Computed values

| Crystal | Symmetry | System | Functional | Unit-cell parameter a [Å] | Lattice parameter c [Å] | Mass density [g/cm3] | Average nearest-neighbor distance ⟨d_NN⟩ [Å] | Distance from boron to the closest atom in its first coordination shell [Å] | Longest center-to-vertex distance in the B coordination polyhedron [Å] |
|---|---|---|---|---|---|---|---|---|---|
| B1 In2 P3 | I-4m2, no. 119 | (001) biaxial strain, ε = -0.5% | r²SCAN | 3.751 | 17.29 | 4.550 | 2.312 | 2.144 | 2.144 |